First-principles data

| Formula | Space group | Method | Remark | Formation energy per atom [eV atom⁻¹] |
|---|---|---|---|---|
| LiCoGa2 | Fm-3m | SevenNet-0 (machine-learned potential) | - | -0.31 |
| Hf2HgN2 | P4mm, No. 99 | DFT (PBEsol) | - | -1.13 |
| Ba3ZnTa2O9 | P-3m1 | WC | doubtful: it includes the strain energy of another functional's geometry | -3.07 |
| PbSeSnTe | R3m, No. 160 | DFT-LDA | - | -0.37 |
| MoSSe3V | P3m1, No. 156 | DFT (PBE) | doubtful: it includes the strain energy of another functional's geometry | -0.73 |
| CuGaLa2 | P4/mmm, No. 123 | DFT (PBE) | - | -0.35 |
| Al2CoRu | Fm-3m, No. 225 | DFT (PBEsol) | - | -0.62 |
| Pb4S5Sn | I4/mmm, No. 139 | PET-MAD-S 1.6 (machine-learned potential) | - | -0.65 |